Computed values

Compound  Symmetry  System  Theory  Remark  Volume [Å³ per atom]
YMn2Ga2  I4/mmm  -  r2SCAN  not the ground state  18.7
monoclinic MgTiF6  C2/m, monoclinic  -  PET-MAD-S 1.6 (machine-learned potential)  -  13.7
monoclinic CoAuBi3  P21/m, monoclinic  -  HSE06  -  24.5
Ti2MnFePt4  Cmmm  -  BEEF-vdW  -  15.0
monoclinic YScAu2O6  P2/m, monoclinic  -  PBEsol  -  13.5
rhombohedral SnCd2Zn2Te5  R3m, rhombohedral  -  HSE06  -  34.5
Ir2Ru  Immm  -  HSE06  -  13.7
tetragonal LuSb2O4Cl  P4/mmm, tetragonal  under biaxial strain of +2.4% in the (100) plane  r2SCAN  -  15.8